DFT results

monoclinic hafnium(IV) oxide, tungsten substituting for hafnium paired with aluminum substituting for hafnium, charge -1, spin 1, about C1 symmetry, nucleus: Hf with 7 O at 2.03 to 2.27 Å, 3.3 Å from the atom with the most spin
functional: PBEsol on HSE06 geometries
remark: hardly checked against measurements for such a metal; the isotropic part lacks core polarization
A_iso(¹⁷⁷Hf): 5.57 MHz
dipolar ¹⁷⁷Hf hyperfine coupling constant T (A∥ = a_iso + 2T): 0.24 MHz